A (010) slab of Ga₃NAsSb (Imm2, #44) (t_film = 5.9 Å) was studied in HSE (remark: doubtful: it includes the strain energy of another functional's geometry), where its surface energy γ equals 0.47 J m⁻².
Within SCAN+rVV10, a (001) slab of PoSe₃ (Im3̄m, #229) (t_film = 8.8 Å) (remark: doubtful: it includes the strain energy of another functional's geometry) is found to have a surface energy γ of 0.34 J m⁻².
Within r²SCAN, the (110) surface of B2 HfRu (Pm-3m) (4.5 Å film) is found to have a surface energy γ of 2.40 J m⁻².
A (100) slab of GaPd₂Sc₂ (Immm, #71) (t_film = 8.5 Å) was studied in BEEF-vdW (remark: doubtful: it includes the strain energy of another functional's geometry), where its surface energy γ equals 1.37 J m⁻².
Within GGA-PBEsol, the (010) surface of Ag2Cr2SiS6 (C2/m) (5.1 Å film) (remark: not the ground state) is found to have a surface energy γ of 0.78 J m⁻².
Within vdW-DF-C09, a (010) slab of MnZrGe (Pnma, #62) (t_film = 5.6 Å) (remark: doubtful: it includes the strain energy of another functional's geometry) is found to have a surface energy γ of 2.50 J m⁻².
A (112̄0) slab of Ga₂ZnPd₂Y (P3̄m1, #164) (t_film = 6.4 Å) was studied in PET-OMat-S (machine-learned potential), where its surface energy γ equals 1.09 J m⁻².
Within WC, a (110) slab of silver astatide (F4̄3m, #216) (t_film = 9.4 Å) (remark: doubtful: it includes the strain energy of another functional's geometry) is found to have a surface energy γ of 0.11 J m⁻².
Within GGA-PBEsol, the (110) surface of Mg4Sn3 (Immm) (7.9 Å film) is found to have a surface energy γ of 0.54 J m⁻².
A (010) slab of copper divanadate (Fdd2, #43) (t_film = 10.2 Å) was studied in HSE (remark: not the ground state), where its surface energy γ equals 0.40 J m⁻².
Within PET-OMAD-S (machine-learned potential), a (100) slab of V₅Ge (Cmmm, #65) (t_film = 4.1 Å) is found to have a surface energy γ of 2.28 J m⁻².
Within optPBE-vdW, the (010) surface of Co2PtNi3 (Amm2) (7.7 Å film) (remark: doubtful: it includes the strain energy of another functional's geometry) is found to have a surface energy γ of 2.29 J m⁻².
Within LDA, a (100) slab of Zn₄CdSSe₄ (I4̄m2, #119) (t_film = 4.0 Å) (remark: doubtful: it includes the strain energy of another functional's geometry) is found to have a surface energy γ of 0.42 J m⁻².
A (110) slab of AlGa₂Ir₃ (P4/mmm, #123) (t_film = 8.5 Å) was studied in r²SCAN+SOC (remark: doubtful: it includes the strain energy of another functional's geometry), where its surface energy γ equals 1.52 J m⁻².
A (100) slab of SnSc₃O (P4/mbm, #127) (t_film = 9.2 Å) was studied in r²SCAN+rVV10, where its surface energy γ equals 1.50 J m⁻².
A (100) slab of CoHfSi (I4/mmm, #139) (t_film = 5.5 Å) was studied in GGA-PBEsol, where its surface energy γ equals 2.71 J m⁻².